Simulation summary

amorphous multicomponent oxide with In, Ga and Zn cations in a mole ratio of 5:1:3, O atom (bonded to 3 In; 3.86 Å from the defect) at an O vacancy holding one H (charge +1; as H on metal; the missing O was bonded to 3 In and 1 Zn; nearest metals In at 2.0 Å, In at 2.4 Å, In at 2.5 Å, Zn at 2.9 Å and In at 3.4 Å); r2SCAN (remark: such values missed their lab check; a learned potential made the glass; the structure isn't a minimum in HSE06); oxygen-17 quadrupolar coupling C_Q 6.34 MHz; quadrupole asymmetry parameter η 0.45
rutile SnO2 (space group P42/mnm), K on Sn's site; HSE06; highest stable charge state 1 e; lowest value of q among the stable charge states -3 e
anatase (titanium dioxide), Ge-on-Ti substitution, charge-state-specific ground-state geometry; r2SCAN (remark: the supercell may bias an open shell's anisotropy; not checked against measurements); rate of change of the formation energy with equibiaxial tensile strain in (001), charge +1, Fermi level at the top of the valence band 52 meV/%; strain derivative of the defect formation energy for uniaxial stress along [100] (tensile strain positive), charge state +1, E<sub>F</sub> at the VBM, minimum over defect orientations 11 meV/%; max. dE_f/dε over orientations (uniaxial stress ∥ [100], tensile ε > 0, q = +1, E<sub>F</sub> = E<sub>VBM</sub>) 31 meV/%
the gas-phase abstraction TiF4 + SiH3 → TiF3 + SiH3F; PBE0-D3(BJ)//ωB97X-D3(BJ) (remark: the same calculation in ωB97M-V missed its lab check on transition metals' reaction enthalpies); reaction enthalpy ΔH<sub>r</sub> (298 K) -66.2 kJ/mol
third intermediate in the aqueous cleavage of the Ge-N bond of Ge(OH)3-NHGeH3 (a cluster model of germanium oxynitride) by F⁻, 3 further explicit waters, etchant at 1 mol/L, associative path; at this point: adduct; ωB97M-V/SMD//B3LYP-D4; WBI of the Ge–N bond to the leaving group 0.42; q<sub>IAO</sub>(central Ge) 1.68 e; leaving-nitrogen IAO charge -0.86 e; Ge–F Wiberg index for the newly created bond 0.46
HI adsorbed on Si-terminated NbSi2(10-12); rev-vdW-DF2 (remark: this method missed its lab check on binding energies); harmonic Gibbs free energy of adsorption at 10 Pa and 200 °C 0.70 eV; harmonic Gibbs free energy of adsorption at 10 Pa and 300 °C 0.92 eV; harmonic Gibbs free energy of adsorption at 10 Pa and 400 °C 1.13 eV
Cu (111), bare, tricarbonyl(1,3-cyclohexadiene)ruthenium adsorbed, 0.88 nm² of surface per supercell; r2SCAN+rVV10 (remark: a lower, reacted state exists); d(C_ads–Cu_surf), shortest 1.94 Å; d(Ru_ads–Cu_surf), shortest 2.71 Å; Δd<sub>max</sub>(Ru–C)/d<sub>0</sub> upon adsorption 13 %; net charge of the adsorbed molecule by Bader charge analysis -0.35 e
Zr-doped monoclinic HfO<sub>2</sub> (space group P21/c), 75% of cation sites, with the dopants filling adjacent cation planes one after another normal to the b axis of the polar phase, σ = 0, Zr<sub>24</sub>Hf<sub>8</sub>O<sub>64</sub> supercell; r2SCAN; direction-averaged clamped-strain static permittivity 19.5; smallest principal static relative permittivity, strain-clamped 16.0; intermediate principal static dielectric constant at constant strain 20.3; ε<sub>max</sub>^S (static, largest principal value) 22.1
Ni<sub>5</sub>Al<sub>3</sub> (space group Cmmm, no. 65), 0.2 at.% Al excess, a < b; PBEsol + transition-state theory with r2SCAN vibrations (remark: the same calculation in r2SCAN missed its lab check on diffusion in compounds; a lower path may exist); activation energy for net-transport (non-tracer) diffusion of whole formula units along the a axis at 300 °C 3.04 eV; common logarithm of the a-axis net-transport diffusivity (not the tracer value) of whole formula units in cm²/s at 100 °C -43.8; common logarithm of the a-axis net-transport diffusivity (not the tracer value) of whole formula units in cm²/s at 300 °C -29.5; common logarithm of the a-axis net-transport diffusivity (not the tracer value) of whole formula units in cm²/s at 400 °C -25.5
t-phase HfO<sub>2</sub> (space group P42/nmc), epitaxial constraint: polar phase (101), biaxial strain +3%, orientation chosen by lowest energy for this phase; r2SCAN+rVV10 (remark: the tetragonal cell is distorted, and is tetragonal only on average); mean Born dynamical charge of Hf 5.18 e; mean Born dynamical charge of O -2.59 e
gaseous SiF3(OSiMe3); PBE0-D3(BJ); Si-L bond length (L bound through F) 1.574 Å; Si-L bond length (L bound through O) 1.580 Å; partial charge on the central Si from IAO population analysis 2.07 e; QTAIM atomic charge q(Si) at the central atom 3.33 e
beta-silicon carbide, Ta interstitial defect, defect charge of +3; r2SCAN; on-site IFC of Ta (softest axis) 25.4 eV/Å²; intermediate principal value of the onsite force-constant tensor Φ<sub>ii</sub> of the tantalum atom 41.7 eV/Å²; on-site force constant of Ta along the stiffest direction 52.1 eV/Å²
w-ZnO:Mg with Mg at 50% of cation sites, (0001)-oriented film at -1% biaxial strain, single Zn<sub>24</sub>Mg<sub>24</sub>O<sub>48</sub> special quasirandom structure, lowest unconstrained polarization-switching path found for 48 formula units; HSE06 on r2SCAN+rVV10 geometries (remark: not checked against measurements); polarization reversal barrier 53.2 meV per formula unit
bixbyite indium oxide, F-on-O substitution next to a N-on-O substitution, charge +1, spin 1/2, about C1 symmetry, nucleus: O with 4 In at 2.11 to 2.26 Å, 2.91 Å from the atom with the most spin; r2SCAN on HSE06 geometries (remark: in a test radical the isotropic part was over 25% off the all-electron value); ¹⁷O hyperfine coupling (A<sub>xx</sub> + A<sub>yy</sub> + A<sub>zz</sub>)/3 -8.43 MHz; anisotropic ¹⁷O hyperfine coupling constant b (A∥ = a + 2b) -7.80 MHz
the reaction AlH(CH3)2* → AlH(CH3)* + CH3* on Al-terminated θ-CuAl2(001) precovered with 21.9 Cu per nm², 1.46 nm² cell; optB88-vdW//rev-vdW-DF2 (remark: this method puts whole depositions too far uphill; the surface itself rearranges; the layer rearranges into a lower form than its reference; it may split as it lands; a bond is so stretched that an adsorbate may be little more than its pieces; an adsorbed state may be short-lived; the layer has a lower arrangement that the search missed; the layer is metastable); Δ<sub>r</sub>E for separately adsorbed species 0.83 eV
gaseous As(tBu)Cl2, name: (tert-butyl)dichloroarsine; r2SCAN-D4//ωB97X-D3(BJ) (remark: this method's mean absolute error is over its lab check's limit); vertical IE 9.00 eV
D022 Al3Hf(112) under a thin melt-quenched TiN layer, layer coverage 45 nm⁻², mean over 2 configurations, surface supercell area 116 Å²; PBEsol + SOC + Boltzmann transport (remark: the same calculation in r2SCAN missed its lab check on pure metals; a learned potential made the layer; so thin a layer can crystallize, which makes the result depend on the cell); non-specularity 1 − p of electron scattering (0 if specular) 0.891; surface-scattering contribution to the resistivity–thickness product per surface, thick-film limit, averaged over current directions 23.82 μΩ cm nm; excess resistivity × film thickness per surface, thick-film limit, for current flow along [11-1] 28.31 μΩ cm nm; excess resistivity × film thickness per surface, thick-film limit, for current flow along [1-10] 19.32 μΩ cm nm
cobalt disilicide (space group Fm-3m, no. 225), Si vacancy; PBEsol + dilute-defect thermodynamics (remark: not checked against measurements); effective E<sub>f</sub> of the defect in stoichiometric material at low T 2.43 eV
amorphous multicomponent oxide with In, Ga and Zn cations in a mole ratio of 1:1:4, H atom (of a hydroxyl; nearest O at 0.982 and 1.95 Å; its O has Zn at 2.02 Å (which has 4 O), Zn at 2.09 Å (4 O), In at 2.27 Å (5 O)) at an O vacancy holding two H (charge +2; as one H on metal and a hydroxyl; the missing O was bonded to 1 In and 3 Zn; nearest metals Zn at 1.9 Å, Zn at 2.0 Å, Zn at 2.4 Å, In at 2.6 Å and Ga at 3.1 Å); r2SCAN (remark: such values missed their lab check, which had only other elements; a learned potential made the glass); ²H C_Q 0.246 MHz; quadrupole asymmetry parameter η 0.03
Ru(0001), with a quarter layer of O in hcp hollows (2×2), C atom (bonded to 2 H, N and C; one of 2 alike) of intact adsorbed SiMe3(NEt2), coverage 0.99 per nm²; PBEsol ΔSCF on r2SCAN+rVV10 geometries (remark: its lab check passed, but had no case like this); BE(C 1s) relative to the Fermi edge with single-line experimental calibration 285.23 eV
amorphous SiO2 with 4.1 OH per nm², reaction OH* + HCOOH → O2CH* + H2O, 1.45 nm² cell; r2SCAN+rVV10 (remark: this method missed its lab check on barriers; a higher saddle may lie on the way; an unconfirmed saddle; one patch of a glass that a learned potential made; other bonds change too; the slab has a lower form); ΔE‡ (from the adsorbed state) 0.93 eV; transition-state energy relative to the separated reactants 0.02 eV
zinc-blende boron nitride, Ni interstitial defect, 300 K, defect conc. 1E20/cm3, q = +2, 2 unpaired e⁻, relaxation-time approx., excl. free-carrier scattering; PBEsol (partly with r2SCAN force constants) + T-matrix and Boltzmann transport (remark: the same calculation in r2SCAN missed its lab check on dopants that give free carriers; the defect's scattering is probably a little low; leaves out scattering by the defect's spin or reorientation; rough, as a distortion around the defect is nearly unstable); vibrational frequency below which modes carry 50% of the phonon heat flux 8.6 THz; phonon mean free path at 50% cumulative thermal conductivity 91 nm
reaction Al(N(CH3)2)2* → Al(N(CH3)2)* + N(CH3)2* on Al-terminated Al3Ti(110); r2SCAN+rVV10//rev-vdW-DF2 (remark: the same calculation in rev-vdW-DF2 missed its lab check); activation barrier relative to the adsorbed reactant 1.28 eV
free-standing (001) slab of monoclinic (P21/c) ZrO<sub>2</sub> with 6 cation layers, surface loading of 2 NH<sub>3</sub> for every 27 Å² of each face; r2SCAN+rVV10 (remark: not checked against measurements); ⟨d<sub>M</sub>–NH<sub>2</sub>⟩ for surface μ_2-NH<sub>2</sub> 2.29 Å; average q<sub>Bader</sub> of surface NH<sub>2</sub> bound to 2 cations -0.62 e; average M–NH<sub>3</sub> bond length for surface NH<sub>3</sub> coordinated to 1 cation 2.47 Å; avg. NH<sub>3</sub> Bader charge (at the surface, bound to 1 cation) 0.04 e; mean bond distance from surface O to its 2 nearest-neighbor cations 2.04 Å; average Bader charge on surface O atoms bonded to 2 cations -1.29 e